Computed values

Compound	Space group	Case	Functional	Remark	E$_f$ [eV per atom]	lab value
Ca$_2$O$_4$Os	#64	-	LDA	doubtful	-2.65	-
Al$_2$LaO$_6$Y	#164	-	AM05	doubtful: it includes the strain energy of another functional's geometry	-3.09	-
AuLiSnZn	#216	-	PET-OMat-S (machine-learned potential)	-	-0.25	-
AsCl$_2$KSr$_2$	#187	-	r2SCAN	-	-1.94	-
t-zirconium(IV) oxide	-	-	LDA	doubtful: it includes the strain energy of another functional's geometry	-3.85	ZrO2 (α, P21/c): formation enthalpy -1097.5 kJ/mol (298 K)
Be$_3$CdS$_3$Se	#156	-	PET-MAD-S 1.6+D3(BJ) (machine-learned potential)	-	-1.01	-
Pt$_2$Se$_6$Ta	#164	-	LDA	doubtful: it includes the strain energy of another functional's geometry	-0.49	-
HfZrV2Si4	Pmm2	-	PET-OMat-S (machine-learned potential)	-	-0.44	-
Ba$_2$O$_6$SnTi	#123	-	PBEsol	doubtful: it includes the strain energy of another functional's geometry	-2.75	-
SSe$_4$Sn$_2$Zn$_3$	#8	-	LDA	-	-0.45	-
Cd$_3$GaN	#221	-	LDA	doubtful: it includes the strain energy of another functional's geometry	0.47	-
SnC6	P6/mmm	-	PBE	-	0.15	-
Eu$_{12}$GePd$_6$	#204	-	PBE+U	-	-0.47	-
LaP$_2$Pd$_2$	#139	-	LDA	doubtful: it includes the strain energy of another functional's geometry	-1.08	-
BiSbTe3	-	sheet	PET-OMat-S (machine-learned potential)	-	-0.18	-
Si$_4$TaTi	#11	P21/m configuration, 33% heteroatomic pairs	LDA	-	-0.52	-
KO$_6$ScTi$_2$	#38	-	LDA	-	-3.26	-
CuNbO$_3$	#12	-	SevenNet-0 (machine-learned potential)	-	-1.86	-
columbite-type tin(IV) oxide	-	-	LDA	doubtful: it includes the strain energy of another functional's geometry	-1.94	SnO2 (rutile, P42/mnm): formation enthalpy -138.8 kcal/mol, or -2.006 eV/atom
CoMnTi$_2$	#123	-	LDA	-	-0.47	-
ordered Ga$_2$S$_{1.5}$Te$_{1.5}$	#12	-	r2SCAN	doubtful: it includes the strain energy of another functional's geometry	-0.37	-
Co$_3$Ru$_3$TaW	#99	-	r2SCAN	-	-0.01	-
HfO$_8$SiZr$_2$	#8	-	PBEsol	-	-3.27	-
TiSiC2	P3m1	-	MACE-MPA-0+D3(BJ) (machine-learned potential)	-	-0.13	-